First-principles data

- Mo₃CrN₄ [P3̄m1, trigonal], P3m1 chemical order, 12% hetero-pairs: PBE (remark: doubtful: it includes the strain energy of another functional's geometry) energy relative to the P3̄m1 ordering -0.062 meV atom⁻¹
- NbTiAlC [P63mc]: PET-OMAD-S (machine-learned potential) energy relative to the P3̄m1 ordering -22.29 meV atom⁻¹
- Ti₂CN [P3m1, trigonal]: PBEsol (remark: doubtful: it includes the strain energy of another functional's geometry) energy relative to the P3̄m1 ordering -10.81 meV atom⁻¹
- Cu2ScGaO4 [P-31m]: PBEsol (remark: doubtful: it includes the strain energy of another functional's geometry) energy relative to the P3̄m1 ordering 5.202 meV atom⁻¹
- Cu2AlGaO4 [P312]: PBE+D4 (remark: doubtful: it includes the strain energy of another functional's geometry) energy relative to the P3̄m1 ordering -4.363 meV atom⁻¹
- ordered Sn₀.₇₅Ge₀.₂₅Se₂ [P2/m, monoclinic]: rev-vdW-DF2 energy relative to the P3̄m1 ordering 0.789 meV atom⁻¹
- Mg2ZnO3 [P63/mmc]: PBE0 (remark: doubtful: it includes the strain energy of another functional's geometry) energy relative to the P3̄m1 ordering -2.111 meV atom⁻¹
- CaMgCl₄ [P2/m, monoclinic]: SevenNet-0 (machine-learned potential) (remark: doubtful: it includes the strain energy of another functional's geometry) energy relative to the P3̄m1 ordering -16.04 meV atom⁻¹
- ZrTaAlC [P6₃mc, hexagonal]: r²SCAN+rVV10 (remark: doubtful: it includes the strain energy of another functional's geometry) energy relative to the P3̄m1 ordering -43.58 meV atom⁻¹
- ordered In₀.₅Ga₀.₂₅Al₀.₂₅O [P3̄1m, trigonal]: optB88-vdW (remark: doubtful: it includes the strain energy of another functional's geometry) energy relative to the P3̄m1 ordering -4.073 meV atom⁻¹